rhombohedral TiNbC₂ in #166 / PBEsol / volume 10.5 Å³ per atom
trigonal In₂PAs in #156 / PBEsol / elastic constant C44 23.00 GPa / Poisson's ratio (Hill average) 0.295 / Vickers hardness (empirical estimate) 4.261 GPa / longitudinal speed of sound in a polycrystal 4.319 km/s / transverse speed of sound in a polycrystal 2.329 km/s / elastic Debye temperature 258.7 K